Simulation summary

Task: estimate the r²SCAN+rVV10 result for the etch step (*Ge)(*GeF)2GeF + Br2(g) → (*Ge)(*GeF)GeBrF + *GeBrF (Br2 breaking the Ge-Ge chain bond) on Ge(110) terminated with one F per outermost Ge atom (cell area 1.36 nm²).
Answer: length of the new Ge-Br bond in the product (shorter of two) 2.27 Å and length of the new Ge-Br bond in the product (longer of two) 2.27 Å